ordered Sn0.375Ge0.625 in P3m1, no. 156, +0.5% biaxial strain in the (0001) plane by GGA-PBEsol => strain normal to the (0001) plane -0.255 %
ordered Ta1.5Nb0.5VN3 in P321, no. 150, -1.6% biaxial strain in the (0001) plane by GGA-PBEsol => strain normal to the (0001) plane 0.809 %
Co10NiCu in P3m1, no. 156, +0.8% biaxial strain in the (0001) plane by GGA-PBE => strain normal to the (0001) plane -0.434 %
ScIn3B3 in R3m, no. 160, +3% biaxial strain in the (0001) plane by GGA-PBEsol => strain normal to the (0001) plane -2.402 %
Zr3NbC4 in R-3m, no. 166, -2% biaxial strain in the (0001) plane by r2SCAN meta-GGA => strain normal to the (0001) plane 1.115 %
ordered W0.25Mo0.75N in P-6m2, no. 187, +1.5% biaxial strain in the (0001) plane by GGA-PBE => strain normal to the (0001) plane -0.814 %
Bi2Te3 in R-3m, no. 166, -0.75% biaxial strain in the (0001) plane by PBE+D3(BJ) => strain normal to the (0001) plane 0.792 %
hcp Ni in P63/mmc, -1.5% biaxial strain in the (0001) plane by GGA-PBEsol => strain normal to the (0001) plane 1.072 %
ordered CdS0.5Se0.5 in P3m1, no. 156, +2.25% biaxial strain in the (0001) plane by GGA-PBEsol => strain normal to the (0001) plane -2.033 %
Ti2Cr2AlN3 in P63mc, -3% biaxial strain in the (0001) plane by GGA-PBE => strain normal to the (0001) plane 1.942 %
SnGe2SeTe2 in P3m1, no. 156, +1.5% biaxial strain in the (0001) plane by GGA-PBEsol => strain normal to the (0001) plane -1.526 %
ordered Ta0.5Nb0.5N in P-6, no. 174, -0.5% biaxial strain in the (0001) plane by GGA-PBEsol => strain normal to the (0001) plane 0.260 %
VSSe in P-6m2, no. 187, -2% biaxial strain in the (0001) plane by PBE+D3(BJ) => strain normal to the (0001) plane 1.159 %
hexagonal Ag2O, +1.5% biaxial strain in the (0001) plane by r2SCAN meta-GGA => strain normal to the (0001) plane -1.844 %
TiMo3Se4Te4 in P3m1, no. 156, +1% biaxial strain in the (0001) plane by PBE+D3(BJ) => strain normal to the (0001) plane -0.514 %
ZrTa4C5 in R-3m, no. 166, -1% biaxial strain in the (0001) plane by GGA-PBE => strain normal to the (0001) plane 0.703 %
ordered In0.5Ga0.5P0.5Sb0.5 in P3m1, no. 156, +1.2% biaxial strain in the (0001) plane by GGA-PBE => strain normal to the (0001) plane -0.470 %
ordered W0.5Mo0.5N in P6_3/mmc, no. 194, +3% biaxial strain in the (0001) plane by r2SCAN meta-GGA => strain normal to the (0001) plane -1.694 %
SrFe2HfO6 in R3, +2% biaxial strain in the (0001) plane by r2SCAN meta-GGA => strain normal to the (0001) plane -1.615 %
Ru2Rh3Co3 in P3m1, +3% biaxial strain in the (0001) plane by GGA-PBEsol => strain normal to the (0001) plane -1.780 %
beta-Ge3N4 in P63/m, -0.75% biaxial strain in the (0001) plane by GGA-PBEsol => strain normal to the (0001) plane 0.361 %
In9Ga3Se6TeS5 in P31m, no. 157, -3% biaxial strain in the (0001) plane by PBE+D3(BJ) => strain normal to the (0001) plane 1.733 %
ordered Mg0.5Zn0.5 in P-6m2, no. 187, +1.5% biaxial strain in the (0001) plane by DFT-LDA => strain normal to the (0001) plane -0.698 %
Mo3ReS4Se4 in P3m1, no. 156, -1% biaxial strain in the (0001) plane by PBE+D3(BJ) => strain normal to the (0001) plane 0.584 %
MgZn4CdO6 in P3m1, no. 156, +0.8% biaxial strain in the (0001) plane by GGA-PBE => strain normal to the (0001) plane -0.744 %
TaWN2 in P3m1, +0.8% biaxial strain in the (0001) plane by GGA-PBE => strain normal to the (0001) plane -0.702 %
ordered W0.5Mo0.5S2 in P-6m2, no. 187, +2% biaxial strain in the (0001) plane by PBE+D3(BJ) => strain normal to the (0001) plane -0.646 %
ordered Ge0.25Si0.75 in P3m1, no. 156, -3% biaxial strain in the (0001) plane by GGA-PBE => strain normal to the (0001) plane 1.037 %
FeCo3S8 in R-3, no. 148, -2% biaxial strain in the (0001) plane by GGA-PBE => strain normal to the (0001) plane 1.425 %
8H-SiC in P6_3mc, no. 186, +2% biaxial strain in the (0001) plane by GGA-PBEsol => strain normal to the (0001) plane -0.405 %
Li4PCl in R-3m, no. 166, +2% biaxial strain in the (0001) plane by GGA-PBEsol => strain normal to the (0001) plane -0.944 %
Cu2SSe in P3m1, -2.25% biaxial strain in the (0001) plane by GGA-PBEsol => strain normal to the (0001) plane 1.564 %